Compound, Case, Theory, Remark, Theoretical band center of the majority-spin In p states within the gap relative to E_VBM [eV], "Theoretical minimum energy of the majority-spin In p impurity band in the band gap, measured from the valence-band edge [eV]", Theoretical upper edge of the majority-spin indium p level in the band gap above the valence-band maximum [eV], Occupancy of the majority-spin In p level in the band gap [%], Fraction on the indium atom of the majority-spin In p level in the gap [%]
4H-SiC (P63mc) with In on 0.781% of the C sites (3.8×10²⁰ cm⁻³), "periodic array of neutral dopants, site beside 4 Si (hexagonal), at the undoped r2SCAN lattice, site symmetry 3m, no spin-orbit coupling", DFT (r2SCAN), "not checked against measurements; another form is close in energy, and other methods may prefer it", 1.17, 1.00, 1.47, 100, 31